Within DLPNO-CCSD(T)/CBS//B3LYP-D4 plus ωB97M-V/SMD solvation, the aqueous cleavage of the Ga-As bond of Ga(OH)2(H2O)-AsH2 (a cluster model of GaAs) by water (no further explicit waters, etchant at 1 mol/L, hydrolysis) (remark: this method missed its lab check; includes the metal's uptake of water; the metal may hold too few waters) is found to have a Gibbs energy of the reactant complex relative to the separated reactants (25 °C) of 10.8 kJ/mol, a Gibbs energy of the first transition state relative to the separated reactants (2 H transfers, 25 °C) of 107.4 kJ/mol, a Gibbs energy of the intermediate relative to the separated reactants (with the bond whole and no new group other than water on the metal, 25 °C) of 31.4 kJ/mol and a Gibbs energy of the product complex relative to the separated reactants (25 °C) of 20.2 kJ/mol. the gas-phase abstraction Ru(C6H6)(chd) + CH3 → Ru(cyclo[CH2CHCHCHCHCH])(C6H6) + CH4 (chd: 1,3-cyclohexadiene) was studied in transition-state theory with Eckart tunneling on PBE0-D3(BJ)//ωB97X-D3(BJ) (remark: not checked against measurements), where its log10 of the rate constant in cm³ molecule⁻¹ s⁻¹ (100 °C, high-pressure limit) equals -16.1, its log10 of the rate constant in cm³ molecule⁻¹ s⁻¹ (200 °C, high-pressure limit) equals -15.7, its log10 of the rate constant in cm³ molecule⁻¹ s⁻¹ (300 °C, high-pressure limit) equals -15.3 and its log10 of the rate constant in cm³ molecule⁻¹ s⁻¹ (400 °C, high-pressure limit) equals -15.0. NH3 on amorphous Ta2O5 with 4.7 OH/nm² (associative (non-dissociative) adsorption at 0.79 nm⁻²) was studied in HSE06-D3//r2SCAN+rVV10 (remark: not checked against measurements; one small patch, and a learned potential made the glass; the surface is metastable, as it has a lower form), where its adsorption energy (negative if bound) equals -1.12 eV. zinc blende GaN co-doped with 4.17% Mg and 4.17% Ti on the cation sites (relaxed lattice parameters and positions (zero stress), one Ga44Mg2Ti2N48 SQS, no configurational averaging) was studied in DFT-LDA (remark: not checked against measurements), where its lattice constant a equals 4.469 Å. Within RPBE on rescaled r2SCAN geometries, the bound vacancy–carbon pair in V in Im-3m, #229 (nearest neighbors of C: 6 V) (remark: not checked against measurements; run without spin, though r2SCAN would give the crystal moments) is found to have a binding energy of interstitial C to the vacancy (positive if they attract, without zero-point energy) of 0.33 eV and a binding energy of interstitial C to the vacancy (positive if they attract, with zero-point energy from r2SCAN) of 0.33 eV. Within scalar-relativistic r2SCAN, a neutral N atom interacting with a neutral Hg atom in vacuum (lowest electronic state found, positive when Hg carries the partial positive charge) is found to have a dipole moment (0.2 Å apart) of 0.22 D, a dipole moment (0.25 Å apart) of 1.34 D, a dipole moment (0.3 Å apart) of 1.13 D, a dipole moment (0.35 Å apart) of 0.69 D, a dipole moment (0.4 Å apart) of 0.16 D and a dipole moment (0.45 Å apart) of -0.30 D. Within optB88-vdW//rev-vdW-DF2, CH3CHCH2 adsorbed on the Si-terminated (10-11) surface of hexagonal MoSi2 (remark: the same calculation in rev-vdW-DF2 missed its lab check on binding energies) is found to have a harmonic free energy of adsorption at 10 Pa (200 °C) of -0.01 eV, a harmonic free energy of adsorption at 10 Pa (300 °C) of 0.27 eV and a harmonic free energy of adsorption at 10 Pa (400 °C) of 0.54 eV. Within harmonic transition-state theory on optB88-vdW//rev-vdW-DF2, the reaction CH3CCH* + O* → CH2CCH* + OH* on the W(110) surface (remark: the same calculation in rev-vdW-DF2 missed its lab check on barriers) is found to have a log10 of the forward rate constant in s⁻¹ (200 °C, per site at unit coverages) of -5.0, a log10 of the forward rate constant in s⁻¹ (300 °C, per site at unit coverages) of -1.9, a log10 of the forward rate constant in s⁻¹ (400 °C, per site at unit coverages) of 0.3 and a log10 of the backward rate constant in s⁻¹ (300 °C, per site at unit coverages) of 10.4. Within HSE06 on r2SCAN+rVV10 geometries, vacancy-compensated Ga-doped Hf0.5Zr0.5O2 in the antipolar Pbca structure, 6.25% Ga on cation sites, 1.56% V_O on O sites (lattice-matched to the polar phase's (001) plane under 0% biaxial strain, own minimum-energy orientation, cation disorder from a single Hf15Zr15Ga2O63 SQS) (remark: not checked against measurements) is found to have a computed band gap (counting any defect levels) of 5.2 eV. C on Si's site next to a vacancy of Si in zinc-blende SiGe in F-43m (an ordered alloy, net spin 1 μB at charge +1 and 0 μB at charge 0) was studied in HSE (remark: the same atoms are lower as another defect; the spin is unsure; may be a broken-symmetry spin state; such values missed their lab check), where its emission width at 0 K (electron capture at charge +1) equals 0.05 eV. the reaction (CH3)3CNH2* → CH3C(CH2)(CH3)NH2* + H* on Cu(111) was studied in rev-vdW-DF2 (remark: not checked against measurements), where its reaction energy (each species adsorbed separately) equals 0.83 eV. the gas-phase reaction Ru(EtCp)(dmpd) + H2 → Ru(dmpd)H + EtCpH (dmpd: 2,4-dimethylpentadienyl) was studied in transition-state theory on PBE0-D3(BJ) (remark: not checked against measurements; the saddle lies below the separated products; oxidative addition wasn't searched), where its log10 of the rate per molecule in s⁻¹ under 100 Pa of the co-reactant (200 °C) equals -20.8, its log10 of the rate per molecule in s⁻¹ under 100 Pa of the co-reactant (300 °C) equals -15.3 and its log10 of the rate per molecule in s⁻¹ under 100 Pa of the co-reactant (400 °C) equals -11.4.